Simulation summary

* Al2O3 on GaN(0001), O vacancy (charge 0; 2.7 Å into the amorphous Al2O3 from the interface at the Ga face (0001) of GaN; nearest its centre are Al at 1.4 Å, Al at 1.8 Å and Al at 1.9 Å) in a stack: PBEsol on HSE06 geometries (remark: atoms' shifts narrowly missed their lab check; one small model of the interface; the glass has partly ordered) initial-state O 1s core-level shift (CLS) in binding energy due to the defect for a single atom at 3.2 Å from its centre (highest in value of 3 inequivalent sites there) 0.43 eV, defect-induced Al 2p BE shift in the initial-state approximation (one atom, 3.2 Å from the defect center) 0.57 eV, defect-induced O 1s BE shift in the initial-state approximation (one atom, 3.3 Å from the defect center) -0.14 eV, defect-induced Al 2p BE shift in the initial-state approximation (one atom, 3.4 Å from the defect center) -0.03 eV, defect-induced Al 2p BE shift in the initial-state approximation (one atom, 3.5 Å from the defect center) -0.02 eV
* Ge(001) with an overlayer of GeO2 (model 2), Ge dangling bond (backed by two O and one Ge) (charge -1; 1.5 Å into the amorphous GeO2 from the interface; nearest its centre are Ge at 0.0 Å, O at 1.8 Å and O at 1.8 Å) in a stack: PBEsol on HSE06 geometries (remark: atoms' shifts narrowly missed their lab check; one small model of the interface) defect-induced ΔE_B(O 1s) (initial state, one atom 3.8 Å from the defect center, higher of 2 distinct values there) -0.20 eV, defect-induced Ge 2p BE shift without final-state effects (one atom 3.8 Å from the defect center, lower signed value of the 2 site types there) -0.27 eV, defect-induced ΔE_B(Ge 2p) (initial state, one atom 3.8 Å from the defect center, higher of 2 distinct values there) -0.18 eV, defect-induced O 1s BE shift in the initial-state approximation (one atom, 3.9 Å from the defect center) -0.21 eV
* a-Al2O3 on a-In3GaZn2O8, O vacancy with added F (charge +1; 2.6 Å into the amorphous In3GaZn2O8 from the interface; nearest its centre are F at 0.0 Å, In at 2.1 Å and In at 2.4 Å) in a stack: PBEsol on HSE06 geometries (remark: atoms' shifts narrowly missed their lab check; one small model of the interface) mean initial-state O 1s core-electron binding energy shift (ΔCEBE) induced by the defect on 2 atoms lying 3.3 Å from its centre, the higher in value of 2 classes at that radius 0.34 eV, defect-induced O 1s BE shift in the initial-state approximation (one atom, 3.6 Å from the defect center) 0.29 eV
* a-Al2O3 on a-SiO2, O vacancy (charge 0; 0.5 Å into the amorphous SiO2 from the interface; nearest its centre are Si at 1.3 Å, Al at 1.5 Å and O at 2.5 Å) in a stack: PBEsol on HSE06 geometries (remark: atoms' shifts narrowly missed their lab check; one small model of the interface) defect-induced O 1s BE shift in the initial-state approximation (one atom, 3.3 Å from the defect center) 0.14 eV, defect-induced Si 2p BE shift in the initial-state approximation (one atom, 3.4 Å from the defect center) 0.11 eV, defect-induced O 1s BE shift in the initial-state approximation (one atom, 3.4 Å from the defect center) -0.03 eV, defect-induced Si 2p BE shift in the initial-state approximation (one atom, 3.5 Å from the defect center) 0.11 eV, defect-induced Al 2p BE shift in the initial-state approximation (one atom, 3.5 Å from the defect center) -0.05 eV
* a-SiO2 on a-InGaZnO4, O vacancy (charge 0; 1.3 Å into the amorphous InGaZnO4 from the interface; nearest its centre are Ga at 1.5 Å, In at 1.6 Å and O at 2.7 Å) in a stack: PBEsol on HSE06 geometries (remark: atoms' shifts narrowly missed their lab check; one small model of the interface; includes a wider rearrangement of the stack) defect-induced O 1s BE shift in the initial-state approximation (one atom, 3.3 Å from the defect center) -0.41 eV, defect-induced O 1s BE shift without final-state effects (one atom 3.4 Å from the defect center, lower signed value of the 2 site types there) -0.14 eV, defect-induced ΔE_B(O 1s) (initial state, one atom 3.4 Å from the defect center, higher of 2 distinct values there) 0.03 eV, defect-induced Si 2p BE shift in the initial-state approximation (one atom, 3.4 Å from the defect center) -0.09 eV, defect-induced O 1s BE shift in the initial-state approximation (one atom, 3.5 Å from the defect center) -0.85 eV
* monoclinic HfO2(001) on amorphous SiO2, interstitial H (charge -1; 1.2 Å into the monoclinic HfO2 from the interface; nearest its centre are H at 0.0 Å, Hf at 2.0 Å and Hf at 2.0 Å) in a stack: PBEsol on HSE06 geometries (remark: atoms' shifts narrowly missed their lab check; one small model of the interface) defect-induced O 1s BE shift in the initial-state approximation (one atom, 2.6 Å from the defect center) -0.19 eV, defect-induced O 1s BE shift in the initial-state approximation (one atom, 2.7 Å from the defect center) -0.24 eV, defect-induced Hf 4f BE shift in the initial-state approximation (one atom, 2.9 Å from the defect center) -0.20 eV, defect-induced Hf 4f BE shift in the initial-state approximation (one atom, 3.0 Å from the defect center) -0.25 eV, defect-induced Hf 4f BE shift in the initial-state approximation (one atom, 3.2 Å from the defect center) -0.30 eV, defect-induced O 1s BE shift without final-state effects (one atom 3.7 Å from the defect center, lower signed value of the 2 site types there) -0.46 eV
* 4H-SiC with SiO2 films on its polar faces, interstitial H (charge +1; 3.8 Å into the amorphous SiO2 from the interface at the Si face (0001) of 4H-SiC; nearest its centre are H at 0.0 Å, O at 1.0 Å and H at 2.0 Å) in a stack: PBEsol on HSE06 geometries (remark: atoms' shifts narrowly missed their lab check; one small model of the interface; a bond of the stack has broken) defect-induced O 1s BE shift in the initial-state approximation (one atom, 2.9 Å from the defect center) 0.77 eV, defect-induced Si 2p BE shift in the initial-state approximation (one atom, 3.0 Å from the defect center) 0.62 eV, defect-induced O 1s BE shift in the initial-state approximation (one atom, 3.2 Å from the defect center) 0.51 eV, defect-induced Si 2p BE shift without final-state effects (one atom 3.3 Å from the defect center, lower signed value of the 2 site types there) 0.67 eV, defect-induced ΔE_B(Si 2p) (initial state, one atom 3.3 Å from the defect center, higher of 2 distinct values there) 1.00 eV, defect-induced O 1s XPS binding energy shift in the initial-state approximation, averaged over 2 atoms located 3.4 Å from the center of the defect 0.56 eV
* monoclinic HfO2(010) slab contacted on both sides by TiN(001), with a surplus of 3.7 O atoms nm⁻², Nb on Hf's site (2.9 Å into the monoclinic HfO2(010) from the electrode's outer plane; nearest its centre are Nb at 0.0 Å, O at 1.8 Å and O at 1.9 Å) in a stack: PBEsol on r2SCAN geometries (remark: atoms' shifts narrowly missed their lab check; one small model of the interface) defect-induced O 1s BE shift in the initial-state approximation (one atom, 3.5 Å from the defect center) 0.06 eV, defect-induced Ti 2p BE shift in the initial-state approximation (one atom, 3.6 Å from the defect center) -0.17 eV, defect-induced Ti 2p BE shift in the initial-state approximation (one atom, 3.7 Å from the defect center) -0.08 eV
* a-HfO2 on a-In3GaZn2O8, interstitial H (charge +1; 0.2 Å into the amorphous HfO2 from the interface; nearest its centre are H at 0.0 Å, O at 1.0 Å and O at 2.1 Å) in a stack: PBEsol on HSE06 geometries (remark: atoms' shifts narrowly missed their lab check; one small model of the interface) defect-induced O 1s BE shift in the initial-state approximation (one atom, 3.1 Å from the defect center) 0.18 eV, defect-induced In 3d BE shift in the initial-state approximation (one atom, 3.2 Å from the defect center) 0.14 eV, defect-induced O 1s BE shift without final-state effects (one atom 3.6 Å from the defect center, lower signed value of the 2 site types there) 0.19 eV, defect-induced ΔE_B(O 1s) (initial state, one atom 3.6 Å from the defect center, higher of 2 distinct values there) 0.35 eV
* SiO2 on Si(001) under 1.5% biaxial tension, O vacancy (charge 0; 2.6 Å into the amorphous SiO2 from the interface; nearest its centre are Si at 1.2 Å, Si at 1.5 Å and O at 2.1 Å) in a stack: PBEsol on HSE06 geometries (remark: atoms' shifts narrowly missed their lab check; one small model of the interface) defect-induced O 1s BE shift in the initial-state approximation (one atom, 3.4 Å from the defect center) 0.05 eV, defect-induced Si 2p BE shift in the initial-state approximation (one atom, 3.4 Å from the defect center) 0.12 eV, defect-induced O 1s BE shift in the initial-state approximation (one atom, 3.7 Å from the defect center) 0.01 eV, defect-induced Si 2p BE shift in the initial-state approximation (one atom, 3.8 Å from the defect center) 0.04 eV, defect-induced O 1s BE shift in the initial-state approximation (one atom, 3.8 Å from the defect center) -0.05 eV, defect-induced Si 2p XPS binding energy shift in the initial-state approximation, averaged over 3 atoms located 3.9 Å from the center of the defect 0.01 eV
* amorphous HfO2 on monolayer MoS2, interstitial H (charge +1; 3.7 Å into the amorphous HfO2 from the interface; nearest its centre are H at 0.0 Å, O at 1.0 Å and O at 1.4 Å) in a stack: PBEsol on HSE06+D3(BJ) geometries (remark: atoms' shifts narrowly missed their lab check; one small model of the interface) defect-induced O 1s BE shift in the initial-state approximation (one atom, 2.8 Å from the defect center) 0.25 eV, defect-induced Hf 4f BE shift in the initial-state approximation (one atom, 2.8 Å from the defect center) 0.18 eV, defect-induced O 1s BE shift in the initial-state approximation (one atom, 2.9 Å from the defect center) 0.14 eV, defect-induced O 1s BE shift in the initial-state approximation (one atom, 3.0 Å from the defect center) 0.19 eV, defect-induced O 1s BE shift in the initial-state approximation (one atom, 3.1 Å from the defect center) 0.16 eV, defect-induced Hf 4f BE shift in the initial-state approximation (one atom, 3.1 Å from the defect center) 0.20 eV
* SiO2 on Si0.75Ge0.25(001) strained to Si, interstitial H (charge +1; 1.4 Å into the amorphous SiO2 from the interface; nearest its centre are H at 0.0 Å, O at 1.0 Å and O at 2.3 Å) in a stack: PBEsol on HSE06 geometries (remark: atoms' shifts narrowly missed their lab check; one small model of the interface; the alloy is an ordered stand-in) defect-induced O 1s BE shift in the initial-state approximation (one atom, 3.1 Å from the defect center) 0.88 eV, defect-induced Si 2p BE shift in the initial-state approximation (one atom, 3.2 Å from the defect center) 0.50 eV, defect-induced Si 2p BE shift in the initial-state approximation (one atom, 3.3 Å from the defect center) 0.51 eV, defect-induced O 1s BE shift without final-state effects (one atom 3.4 Å from the defect center, lower signed value of the 2 site types there) 0.50 eV, defect-induced ΔE_B(O 1s) (initial state, one atom 3.4 Å from the defect center, higher of 2 distinct values there) 0.86 eV, defect-induced Si 2p BE shift in the initial-state approximation (one atom, 3.4 Å from the defect center) 0.51 eV
* SiO2/Si0.5Ge0.5(001) stack with the Si0.5Ge0.5 coherently strained to silicon, interstitial H (charge +1; 4.8 Å into the amorphous SiO2 from the interface; nearest its centre are H at 0.0 Å, O at 1.0 Å and O at 1.4 Å) in a stack: PBEsol on HSE06 geometries (remark: atoms' shifts narrowly missed their lab check; one small model of the interface; the alloy is an ordered stand-in) defect-induced O 1s BE shift in the initial-state approximation (one atom, 1.0 Å from the defect center) 2.94 eV, defect-induced O 1s BE shift in the initial-state approximation (one atom, 1.4 Å from the defect center) 1.86 eV, defect-induced Si 2p BE shift in the initial-state approximation (one atom, 2.3 Å from the defect center) 1.44 eV, defect-induced O 1s BE shift in the initial-state approximation (one atom, 2.4 Å from the defect center) 1.28 eV, defect-induced Si 2p BE shift without final-state effects (one atom 2.4 Å from the defect center, lower signed value of the 2 site types there) 1.24 eV, defect-induced ΔE_B(Si 2p) (initial state, one atom 2.4 Å from the defect center, higher of 2 distinct values there) 1.37 eV
* orthorhombic Hf0.5Zr0.5O2(100) on amorphous Al2O3, interstitial H (charge +1; 1.5 Å into the amorphous Al2O3 from the interface; nearest its centre are H at 0.0 Å, O at 1.0 Å and O at 1.8 Å) in a stack: PBEsol on HSE06 geometries (remark: atoms' shifts narrowly missed their lab check; one small model of the interface; the alloy is an ordered stand-in) defect-induced O 1s BE shift in the initial-state approximation (one atom, 3.2 Å from the defect center) 0.30 eV, defect-induced Zr 3d BE shift in the initial-state approximation (one atom, 3.2 Å from the defect center) 0.22 eV, defect-induced O 1s BE shift in the initial-state approximation (one atom, 3.3 Å from the defect center) 0.12 eV
* a-Al2O3 on a-InGaZn4O7, Sn on Zn's site with added H (charge +3; 3.3 Å into the amorphous InGaZn4O7 from the interface; nearest its centre are O at 1.8 Å, Zn at 2.0 Å and O at 2.0 Å) in a stack: PBEsol on HSE06 geometries (remark: atoms' shifts narrowly missed their lab check; one small model of the interface) defect-induced O 1s BE shift in the initial-state approximation (one atom, 2.8 Å from the defect center) 1.47 eV, defect-induced O 1s BE shift in the initial-state approximation (one atom, 2.9 Å from the defect center) 1.52 eV, defect-induced O 1s BE shift in the initial-state approximation (one atom, 3.2 Å from the defect center) 0.85 eV, defect-induced O 1s BE shift in the initial-state approximation (one atom, 3.4 Å from the defect center) 1.25 eV, defect-induced Zn 2p BE shift in the initial-state approximation (one atom, 3.8 Å from the defect center) 1.06 eV, defect-induced Ga 2p BE shift in the initial-state approximation (one atom, 3.9 Å from the defect center) 0.54 eV
* a-Al2O3 on a-InGa3Zn2O8, O vacancy (charge +2; 5.2 Å into the amorphous Al2O3 from the interface; nearest its centre are Al at 2.2 Å, Al at 2.2 Å and O at 2.3 Å) in a stack: PBEsol on HSE06 geometries (remark: atoms' shifts narrowly missed their lab check; one small model of the interface) initial-state O 1s core-level shift (CLS) in binding energy due to the defect for a single atom at 2.6 Å from its centre (3rd highest in value of 3 inequivalent sites there) -0.18 eV, defect-induced initial-state O 1s binding-energy shift for one atom 2.6 Å from the defect center (2nd highest value among 3 site types at that distance) 0.70 eV, initial-state O 1s core-level shift (CLS) in binding energy due to the defect for a single atom at 2.6 Å from its centre (highest in value of 3 inequivalent sites there) 1.01 eV, defect-induced Al 2p BE shift in the initial-state approximation (one atom, 2.7 Å from the defect center) 0.70 eV, defect-induced O 1s BE shift in the initial-state approximation (one atom, 2.8 Å from the defect center) 0.82 eV, defect-induced O 1s BE shift in the initial-state approximation (one atom, 3.0 Å from the defect center) 0.66 eV
* Si4O5N2 on Si(001), N vacancy (charge -1; 3.0 Å into the amorphous Si4O5N2 from the interface; nearest its centre are O at 0.2 Å, Si at 1.7 Å and Si at 1.8 Å) in a stack: PBEsol on HSE06 geometries (remark: atoms' shifts narrowly missed their lab check; one small model of the interface; atoms move off their sites) defect-induced O 1s BE shift in the initial-state approximation (one atom, 0.2 Å from the defect center) -0.18 eV, defect-induced Si 2p BE shift in the initial-state approximation (one atom, 1.7 Å from the defect center) -0.36 eV, defect-induced Si 2p BE shift in the initial-state approximation (one atom, 1.8 Å from the defect center) -0.17 eV, defect-induced O 1s BE shift without final-state effects (one atom 2.6 Å from the defect center, lower signed value of the 2 site types there) -0.28 eV, defect-induced ΔE_B(O 1s) (initial state, one atom 2.6 Å from the defect center, higher of 2 distinct values there) -0.19 eV, defect-induced N 1s BE shift in the initial-state approximation (one atom, 2.6 Å from the defect center) -0.07 eV
* a-HfO2 on a-InGaZn4O7, O vacancy with 2 N in place of 2 O beside it (charge +2; 0.8 Å into the amorphous InGaZn4O7 from the interface; nearest its centre are N at 0.4 Å, N at 1.1 Å and Hf at 2.0 Å) in a stack: PBEsol on HSE06 geometries (remark: atoms' shifts narrowly missed their lab check; one small model of the interface; includes a wider rearrangement of the stack; atoms move off their sites) defect-induced initial-state O 1s binding-energy shift for one atom 3.4 Å from the defect center (2nd highest value among 5 site types at that distance) 0.57 eV, initial-state O 1s core-level shift (CLS) in binding energy due to the defect for a single atom at 3.4 Å from its centre (highest in value of 5 inequivalent sites there) 0.78 eV, defect-induced O 1s BE shift without final-state effects (one atom 3.5 Å from the defect center, lower signed value of the 2 site types there) 0.49 eV, defect-induced ΔE_B(O 1s) (initial state, one atom 3.5 Å from the defect center, higher of 2 distinct values there) 0.82 eV, defect-induced O 1s BE shift in the initial-state approximation (one atom, 3.7 Å from the defect center) 0.29 eV, defect-induced O 1s BE shift in the initial-state approximation (one atom, 4.1 Å from the defect center) -0.28 eV
* amorphous SiO2 layer between (0001)-oriented ruthenium electrodes with an additional 1.1 oxygen atoms per square nanometre, O vacancy (3.8 Å into the amorphous SiO2 from the electrode's outer plane; nearest its centre are Si at 1.3 Å, Si at 1.3 Å and O at 2.3 Å) in a stack: PBEsol on r2SCAN geometries (remark: atoms' shifts narrowly missed their lab check; one small model of the interface) initial-state O 1s core-level shift (CLS) in binding energy due to the defect for a single atom at 2.5 Å from its centre (highest in value of 3 inequivalent sites there) 0.09 eV, defect-induced O 1s BE shift in the initial-state approximation (one atom, 3.5 Å from the defect center) 0.02 eV, defect-induced O 1s BE shift in the initial-state approximation (one atom, 3.6 Å from the defect center) -0.05 eV, defect-induced Si 2p BE shift in the initial-state approximation (one atom, 3.8 Å from the defect center) 0.10 eV, defect-induced Ru 3d BE shift in the initial-state approximation (one atom, 3.8 Å from the defect center) -0.02 eV, defect-induced Si 2p BE shift without final-state effects (one atom 3.9 Å from the defect center, lower signed value of the 2 site types there) -0.01 eV
* film of HfO2 on SiO2-covered Si(001), O vacancy (charge 0; 2.7 Å into the amorphous SiO2 from the SiO2/HfO2 interface nearest the channel's upper face; nearest its centre are Si at 1.3 Å, Si at 1.4 Å and O at 2.2 Å) in a stack: PBEsol on HSE06 geometries (remark: atoms' shifts narrowly missed their lab check; one small model of the interface) defect-induced O 1s BE shift in the initial-state approximation (one atom, 3.8 Å from the defect center) 0.01 eV, defect-induced O 1s BE shift in the initial-state approximation (one atom, 3.9 Å from the defect center) -0.05 eV, defect-induced Si 2p BE shift in the initial-state approximation (one atom, 4.1 Å from the defect center) 0.03 eV, defect-induced O 1s BE shift in the initial-state approximation (one atom, 4.1 Å from the defect center) 0.02 eV
* non-crystalline Al2O3 on the (-201) plane of beta-phase Ga2O3, O vacancy (charge +2; 5.4 Å into the amorphous Al2O3 from the interface; nearest its centre are Al at 2.5 Å, O at 2.6 Å and O at 2.6 Å) in a stack: PBEsol on HSE06 geometries (remark: atoms' shifts narrowly missed their lab check; one small model of the interface; the glass has partly ordered; includes a wider rearrangement of the stack; atoms move off their sites) defect-induced O 1s BE shift in the initial-state approximation (one atom, 3.0 Å from the defect center) 0.93 eV, defect-induced O 1s BE shift in the initial-state approximation (one atom, 3.1 Å from the defect center) -0.45 eV, initial-state O 1s core-level shift (CLS) in binding energy due to the defect for a single atom at 3.2 Å from its centre (3rd highest in value of 3 inequivalent sites there) 0.16 eV, defect-induced initial-state O 1s binding-energy shift for one atom 3.2 Å from the defect center (2nd highest value among 3 site types at that distance) 0.24 eV, initial-state O 1s core-level shift (CLS) in binding energy due to the defect for a single atom at 3.2 Å from its centre (highest in value of 3 inequivalent sites there) 0.46 eV, defect-induced Al 2p BE shift in the initial-state approximation (one atom, 3.2 Å from the defect center) 0.20 eV
* Si(001)–Al2O3 interface, O vacancy (charge 0; 0.2 Å into the amorphous Al2O3 from the interface; nearest its centre are Si at 1.4 Å, Si at 1.4 Å and O at 1.8 Å) in a stack: PBEsol on HSE06 geometries (remark: atoms' shifts narrowly missed their lab check; one small model of the interface; includes a wider rearrangement of the stack) defect-induced O 1s BE shift in the initial-state approximation (one atom, 3.2 Å from the defect center) 0.71 eV, defect-induced Si 2p BE shift without final-state effects (one atom 3.2 Å from the defect center, lower signed value of the 2 site types there) -0.12 eV, defect-induced ΔE_B(Si 2p) (initial state, one atom 3.2 Å from the defect center, higher of 2 distinct values there) 0.12 eV, defect-induced Si 2p BE shift without final-state effects (one atom 3.5 Å from the defect center, lower signed value of the 2 site types there) -0.11 eV, defect-induced ΔE_B(Si 2p) (initial state, one atom 3.5 Å from the defect center, higher of 2 distinct values there) 0.07 eV, defect-induced O 1s BE shift in the initial-state approximation (one atom, 3.5 Å from the defect center) 0.23 eV
* a-Al2O3 on a-InGaZnO4, O vacancy with added N (charge +1; 0.1 Å into the amorphous InGaZnO4 from the interface; nearest its centre are N at 0.0 Å, O at 1.5 Å and Al at 1.9 Å) in a stack: PBEsol on HSE06 geometries (remark: atoms' shifts narrowly missed their lab check; one small model of the interface; includes a wider rearrangement of the stack) defect-induced O 1s BE shift without final-state effects (one atom 3.8 Å from the defect center, lower signed value of the 2 site types there) -0.06 eV, defect-induced ΔE_B(O 1s) (initial state, one atom 3.8 Å from the defect center, higher of 2 distinct values there) 0.15 eV
* a-HfO2 on a-In2O3, O vacancy with added 2 F (charge 0; 0.8 Å into the amorphous In2O3 from the interface; nearest its centre are F at 1.1 Å, F at 1.4 Å and In at 1.8 Å) in a stack: PBEsol on HSE06 geometries (remark: atoms' shifts narrowly missed their lab check; one small model of the interface) initial-state O 1s core-level shift (CLS) in binding energy due to the defect for a single atom at 2.8 Å from its centre (highest in value of 3 inequivalent sites there) 0.23 eV, defect-induced O 1s BE shift in the initial-state approximation (one atom, 2.9 Å from the defect center) 0.12 eV, defect-induced O 1s BE shift in the initial-state approximation (one atom, 3.1 Å from the defect center) -0.10 eV, defect-induced O 1s BE shift in the initial-state approximation (one atom, 3.5 Å from the defect center) -0.22 eV, defect-induced O 1s BE shift in the initial-state approximation (one atom, 3.6 Å from the defect center) -0.01 eV, defect-induced O 1s BE shift in the initial-state approximation (one atom, 3.7 Å from the defect center) -0.06 eV
* Al2O3/Al0.25Ga0.75N(0001), O vacancy with added 2 F (charge 0; 1.2 Å into the amorphous Al2O3 from the interface at the N face (000-1) of Al0.25Ga0.75N; nearest its centre are F at 1.0 Å, F at 1.2 Å and Al at 1.7 Å) in a stack: PBEsol on HSE06 geometries (remark: atoms' shifts narrowly missed their lab check; one small model of the interface; the glass has partly ordered) defect-induced O 1s BE shift in the initial-state approximation (one atom, 3.3 Å from the defect center) 0.00 eV, defect-induced Al 2p BE shift without final-state effects (one atom 3.3 Å from the defect center, lower signed value of the 2 site types there) 0.06 eV, defect-induced ΔE_B(Al 2p) (initial state, one atom 3.3 Å from the defect center, higher of 2 distinct values there) 0.27 eV, defect-induced O 1s BE shift in the initial-state approximation (one atom, 3.4 Å from the defect center) -0.34 eV, defect-induced O 1s BE shift in the initial-state approximation (one atom, 3.6 Å from the defect center) 0.13 eV, defect-induced Al 2p BE shift in the initial-state approximation (one atom, 3.7 Å from the defect center) 0.15 eV
* amorphous HfO2 film on a monolayer of WS2, O dangling bond (backed by two Hf) (charge -1; 1.2 Å into the amorphous HfO2 from the interface; nearest its centre are O at 0.0 Å, Hf at 1.9 Å and Hf at 2.0 Å) in a stack: PBEsol on HSE06+D3(BJ) geometries (remark: atoms' shifts narrowly missed their lab check; one small model of the interface) defect-induced O 1s BE shift in the initial-state approximation (one atom, 3.8 Å from the defect center) -0.37 eV, defect-induced O 1s BE shift in the initial-state approximation (one atom, 3.9 Å from the defect center) -0.14 eV, defect-induced Hf 4f BE shift in the initial-state approximation (one atom, 4.0 Å from the defect center) -0.19 eV
* a-HfO2 on a-InGaZnO4, O vacancy with added 2 F (charge +2; 0.9 Å into the amorphous HfO2 from the interface; nearest its centre are O at 0.8 Å, Hf at 1.8 Å and F at 1.9 Å) in a stack: PBEsol on HSE06 geometries (remark: atoms' shifts narrowly missed their lab check; one small model of the interface; includes a wider rearrangement of the stack; atoms move off their sites) defect-induced O 1s BE shift in the initial-state approximation (one atom, 0.8 Å from the defect center) -0.27 eV, defect-induced Hf 4f BE shift in the initial-state approximation (one atom, 1.8 Å from the defect center) 0.17 eV, defect-induced Zn 2p BE shift in the initial-state approximation (one atom, 1.9 Å from the defect center) 0.62 eV, defect-induced O 1s BE shift in the initial-state approximation (one atom, 2.3 Å from the defect center) 0.72 eV, defect-induced Hf 4f BE shift in the initial-state approximation (one atom, 2.6 Å from the defect center) 0.10 eV, defect-induced O 1s BE shift in the initial-state approximation (one atom, 2.8 Å from the defect center) 0.11 eV
* monoclinic ZrO2(010) slab contacted on both sides by TiN(001), with a surplus of 5.5 O atoms nm⁻², O vacancy (2.0 Å into the monoclinic ZrO2(010) from the electrode's outer plane; nearest its centre are O at 0.9 Å, Zr at 2.1 Å and Ti at 2.2 Å) in a stack: PBEsol on r2SCAN geometries (remark: atoms' shifts narrowly missed their lab check; one small model of the interface; includes a wider rearrangement of the stack; atoms move off their sites; the defect has rebonded away from its first site) defect-induced O 1s BE shift in the initial-state approximation (one atom, 0.9 Å from the defect center) 0.21 eV, defect-induced Zr 3d BE shift in the initial-state approximation (one atom, 2.1 Å from the defect center) 0.17 eV, defect-induced Ti 2p BE shift in the initial-state approximation (one atom, 2.2 Å from the defect center) -0.45 eV, defect-induced O 1s BE shift in the initial-state approximation (one atom, 2.4 Å from the defect center) -0.33 eV, defect-induced O 1s BE shift in the initial-state approximation (one atom, 2.5 Å from the defect center) -0.07 eV, defect-induced N 1s BE shift in the initial-state approximation (one atom, 2.6 Å from the defect center) 0.06 eV